| Crystal | Space group | Case | Theory | Thermoelectric power from the band structure alone for 10¹⁹ electrons/cm³ at 900 K [uV/K] | m*_cond (10¹⁹ electrons/cm³, 900 K) [mₑ] | Nv*K* for 10¹⁹ electrons/cm³ at T = 900 K | Peak thermoelectric power factor (PF) for electrons at 900 K with a constant relaxation time of 10 fs [μW/(cm K²)] | n-type PF_max (best axis, 900 K, τ = 10 fs) [μW/(cm K²)] | n-type power factor anisotropy at 900 K (best-axis peak over worst-axis value at the same doping) |
|---|---|---|---|---|---|---|---|---|---|
| AgCu3O2 | R-3m | temperature: 900, bands: hse06, doping: 19 | Boltzmann transport at a constant relaxation time (r²SCAN's bands fitted to HSE06's, with spin-orbit coupling) | -471 | 1.10 | 1.3 | 26.2 | 32.6 | 1.4 |